Calculations on Bi2CaPb (#123) (+1% [100] uniaxial strain) with r2SCAN yield an average DOS within approximately ±0.2 eV of the Fermi level of 0.521 states/eV per atom, a Fermi-surface average of vF of 7.344 10⁵ m/s, a total energy per atom referenced to zero strain of 0.229 meV per atom and a uniaxial stress (tension positive) of 0.222 GPa.